First-principles data

α-cristobalite SiO2(101) with 4.9 single silanols per nm², C atom (in a molecule with no bond to the surface; bonded to 3 H and O; one of 3 alike) of intact adsorbed B(OMe)3, coverage 0.61 per nm²; r2SCAN ΔSCF on r2SCAN+rVV10 geometries (remark: not checked against measurements); core-level C 1s binding-energy shift (relative to C bonded to 3 H and O in gaseous B(OMe)3) 0.20 eV; initial-state part of the C 1s shift (relative to C bonded to 3 H and O in gaseous B(OMe)3) 0.99 eV; final-state (screening) part of the C 1s shift (relative to C bonded to 3 H and O in gaseous B(OMe)3) -0.79 eV
fluorinated monoclinic HfO2(001), with 7.6 bridging F per nm², C atom (bonded to 3 C and Ru; one of 2 alike) of intact adsorbed Ru(EtCp)2, coverage 0.95 per nm²; PBEsol ΔSCF on r2SCAN+rVV10 geometries (remark: not checked against measurements; one of several forms of this termination; the surface is metastable, as it has a lower form); core-level C 1s binding-energy shift (relative to C bonded to 3 C and Ru in gaseous Ru(EtCp)2) -0.01 eV